| Formula | Space group | System | Theory | Remark | Result | expt. |
|---|---|---|---|---|---|---|
| Ni5Mo2TeO14 | R3 | - | r2SCAN+U+rVV10 | - | formation energy -1.44 eV per atom | - |
| ordered Mg0.8Cd0.2Te | I4/m | - | HSE06+D3 | - | volume 25.0 Å³ per atom | - |
| LaGdCl6 | R3 | - | r²SCAN | the magnetic order is undecided | largest atomic moment 6.95 μB; magnetisation 0.29 T; lead of parallel spins over the best other order 0.0 meV per magnetic atom | - |
| cristobalite-type boron arsenate | I-4 | - | r2SCAN+rVV10 | - | shear modulus 47 GPa; Young's modulus 112 GPa | - |
| ordered ZnIn0.5Ga0.5AsTe | Pm | - | G₀W₀@r2SCAN (with r2SCAN's spin-orbit coupling added) | - | theoretical least direct gap by G0W0 with spin-orbit coupling 1.24 eV; theoretical excess of the least direct gap over the band gap by G0W0 with spin-orbit coupling 0.00 eV | - |
| Hf3TaWSi3N | P-31m | (10-10) surface | GGA-PBEsol | - | work function 4.74 eV | - |
| TiGeAs | P4/nmm | - | r²SCAN | - | volume 16.6 Å³ per atom | - |
| Ba2PdGa | P21/m | - | r²SCAN | - | bulk modulus 27 GPa | - |
| B3C3N2 | P-6m2 | - | r²SCAN | - | density 2.02 g/cm³; cohesive energy 6.95 eV/atom | - |
| potassium oxide | R-3m | - | HSE06+D3 | - | formation energy -1.01 eV per atom | K2O (crIII): formation enthalpy -361.7 kJ/mol (298.15 K) |
| LuAgS2 | R-3m | - | HSE | - | volume 25.9 Å³ per atom | - |
| Sr3AlN3 | P63/m | - | r2SCAN+rVV10 | - | density 4.15 g/cm³; energy above competing phases 52 meV/atom; cohesive energy 4.45 eV/atom | - |
| CaAl2ThO6 | Pmn21 | - | r²SCAN | - | bulk modulus 195 GPa | - |
| Ni3Ga3Al | Ia-3d | - | r²SCAN | - | density 7.54 g/cm³; energy above competing phases 24 meV/atom; cohesive energy 4.20 eV/atom; states at Fermi level 0.38 per eV per atom | - |
| Pd5Se4 | C2/m | - | r²SCAN | - | volume 18.3 Å³ per atom | - |
| BeGa2SnAs4 | I-42m | - | r²SCAN | - | shear modulus 47 GPa; Young's modulus 115 GPa | - |
| Fe6RuRh | Pmma | - | r²SCAN | - | bulk modulus 196 GPa | - |
| Ca3Ge2 | R-3 | - | r²SCAN | - | volume 27.9 Å³ per atom | - |
| Sc17RuTaMo2O36 | P1 | (001) face | r²SCAN | may be polar | surface energy 0.92 J/m² | - |
| Ba4Sb2O | Pcca | - | r²SCAN | - | shear modulus 14 GPa; Young's modulus 36 GPa | - |
| LiLa3SiS7 | P63 | (10-10) face, against: water | band alignment in G0W0 (on r2SCAN's bands) | - | limiting margin for splitting neutral water by G0W0 at the most stable face 0.54 eV | - |
| disilicon dinitride oxide | Aea2 | - | r²SCAN | - | magnetic moment 0.00 μB per atom | - |
| Rh4SnBi4Sb3 | P1 | (010) surface | r2SCAN+rVV10 | - | surface energy 1.12 J/m² | - |
| CsSe4S5 | P-1 | - | r2SCAN+rVV10 | - | density 3.39 g/cm³; energy above competing phases 34 meV/atom; cohesive energy 2.94 eV/atom | - |
| SrMgSbI | P3m1 | rubidium-for-strontium substitution (Rb_Sr) | the study of a defect (r2SCAN, against HSE06's band edges, with one trapped carrier's self-interaction removed) | - | defect's formation energy in mid-gap, under the growth that favours it 0.47 eV | - |
| Zr36Cd15In3N19 | P-6m2 | - | r²SCAN | - | shear modulus 81 GPa; Young's modulus 202 GPa | - |
| Ag2BeSiTe4 | I-4 | carriers: holes | HSE | - | hole mass in HSE06, in the lightest direction 0.28 mₑ; hole mass in HSE06, in the heaviest direction 0.51 mₑ; assured density-of-states mass of the holes in HSE06 0.39 mₑ; complexity factor of the holes in HSE06 0.9; assured complexity factor of the holes in HSE06 0.9; least vertical distance from the holes' band to the next, near its edge, in HSE06 0.14 eV | - |
| SrScAlO4 | Pnma | - | HSE | - | theoretical least direct gap 5.08 eV; density 4.71 g/cm³; energy above competing phases 131 meV/atom | - |
| Sn31MoSe32 | Cm | - | r2SCAN+rVV10 | - | magnetic moment 0.00 μB per atom | - |
| Ta4AgSe2 | I4/mmm | - | a learned potential, on slabs that it relaxed and DFT didn't | - | mean surface energy of the equilibrium shape, from slabs that a learned potential relaxed and DFT didn't 0.99 J/m²; share of the equilibrium shape on its main form of face, from slabs that a learned potential relaxed and DFT didn't 43 %; flatness of the equilibrium shape, from slabs that a learned potential relaxed and DFT didn't 2.46; elongation of the equilibrium shape, from slabs that a learned potential relaxed and DFT didn't 1; sphericity of the equilibrium shape, from slabs that a learned potential relaxed and DFT didn't 0.81 | - |
| Tl3InSn3O12 | P-1 | - | r²SCAN | - | bulk modulus 163 GPa | - |
| ordered Ba0.25Ca1.75N | P21/m | - | DFT-LDA | - | bulk modulus 44 GPa | - |